DFT results

r2SCAN+rVV10 predicts that orthorhombic CsNbMo2S6 (Pmm2) has a formation enthalpy of -1.23 eV atom⁻¹.
vdW-DF-cx predicts that rhombohedral WSeS (R3m) has a mass density of 8.67 g/cm^3.
r2SCAN meta-GGA predicts that cubic Ar2NaIF6 (Fm-3m) has a formation enthalpy of -1.55 eV atom⁻¹.
r2SCAN meta-GGA gives ZrMnGe (Pnma) a mass density of 7.10 g/cm^3, an E_hull (compound itself excluded from the hull) of 6 meV atom⁻¹, a cohesive energy of the solid of 4.97 eV atom⁻¹ and a density of states at the Fermi energy of 0.26 per eV per atom.